First-principles data

According to ωB97X-D3(BJ), the product complex of the gas-phase ligand exchange TiH3F + SiH4 → TiH4 + SiH3F (singlet) has a Si–F distance (bond formed in the reaction) of 1.61 angstrom and a bond order (Mayer) of the Si–F bond formed on going from reactants to products of 1.09.
According to ωB97X-D3(BJ), the entrance-channel complex of the gas-phase Co(CH2CHCH2)(CO)3 + Al(C2H5)3 → Co(C2H5)(CO)3 + Al(CH2CHCH2)(C2H5)2 exchange reaction (total electron spin 0) has an Al–C distance (bond formed in the reaction) of 3.12 angstrom and a bond order (Mayer) of the Al–C bond formed on going from reactants to products of 0.04.
At the ωB97M-V/SMD//B3LYP-D4 level, aqueous Ge–Ge hydrolysis of the germanium model cluster Ge(GeH3)(OH)2–GeH3 (in neat water with 6 additional explicit waters, direct route without adduct formation) (remark: this method missed its lab check) shows a ΔE_elec of the reactant complex vs. separated reactants of -48.9 kJ/mol, an electronic energy of the first transition state relative to the separated reactants (Ge-O forms, Ge-Ge breaks and H transfer) of 74.3 kJ/mol, an electronic energy ΔE of the intermediate (scissile bond broken, incoming group attached to the center) with respect to the free reactants of 68.8 kJ/mol, an electronic energy of the second transition state (hydrogen transfer) with respect to the isolated reactants of 76.8 kJ/mol and an electronic energy change from the isolated reactants to the product complex of -48.8 kJ/mol.
At the DFT (r2SCAN) level, an In atom (bonded to 5 O; 3.38 Å from the defect) at interstitial H (charge -1; as H on metal; nearest metals In at 1.8 Å, In at 1.9 Å, Zn at 2.7 Å, Zn at 3.4 Å and In at 3.4 Å) in amorphous In-Ga-Zn oxide (In:Ga:Zn = 5:1:3) (remark: such values missed their lab check, which had only other elements; a learned potential made the glass; usually not the lowest form at this charge; includes a lasting rearrangement of the glass) shows a ¹¹⁵In nuclear quadrupole coupling constant (C_Q) of 178 MHz and an EFG asymmetry parameter η of 0.84.
According to HSE06 on r2SCAN geometries, an O atom (bonded to 2 Ga and 1 Zn; 3.81 Å from the defect) at an O vacancy with one H 4.0 Å away (charge -1; as H on metal; the missing O was bonded to 2 Ga and 2 Zn; the metals nearest to the vacant site are Ga at 1.3 Å, Zn at 1.8 Å, Zn at 2.0 Å, Zn at 3.1 Å and Ga at 3.6 Å) in amorphous In-Ga-Zn oxide (In:Ga:Zn = 1:3:6) (remark: such values missed their lab check; a learned potential made the glass; metals trap two of the electrons, and in HSE06 such forms are almost never as stable as charge +1; includes a lasting rearrangement of the glass) has a ¹⁷O quadrupole coupling constant (C_Q) of 4.54 MHz.
According to ωB97M-V//ωB97X-D3(BJ), the gas-phase ligand exchange SiH(CH3)3 + SiH4 → SiH2(CH3)2 + SiH3CH3 has an Eckart κ(T) for the highest transition state at T = 100 °C of 1.2, an Eckart κ(T) for the highest transition state at T = 200 °C of 1.1, an Eckart κ(T) for the highest transition state at T = 300 °C of 1.1 and an Eckart κ(T) for the highest transition state at T = 400 °C of 1.
According to hybrid DFT (HSE06), the Ti_Si–Mg_Si center in 4H-silicon carbide (space group P63mc, #186) (4H polytype, charge -1, spin 1/2, on the quasi-cubic site of Si and the quasi-cubic site of Si, about C1 symmetry, nucleus: Si with 4 C at 1.85 to 1.89 Å, 1.85 Å from the atom with the most spin, mean of 2 alike) (remark: the isotropic part lacks core polarization) has a ²⁹Si HFC A_xx (principal value of smallest magnitude) of 27.6 MHz, a ²⁹Si A-tensor principal component of second-largest magnitude of 28.1 MHz and a silicon-29 hyperfine interaction along the principal axis of strongest coupling of 29.4 MHz.
At the HSE06 on r2SCAN geometries level, a Ga atom (bonded to 4 O; 3.89 Å from the defect) at an O vacancy (charge 0; the missing O was bonded to 1 In and 2 Ga; nearest metals Ga at 1.4 Å, In at 1.7 Å, Ga at 2.6 Å, Ga at 3.5 Å and Ga at 3.5 Å) in a-InGaO (In:Ga = 1:5) (remark: such values missed their lab check; a learned potential made the glass; includes a lasting rearrangement of the glass; the sign means little, as η is near 1) shows a ⁷¹Ga QCC (C_Q) of 15.0 MHz.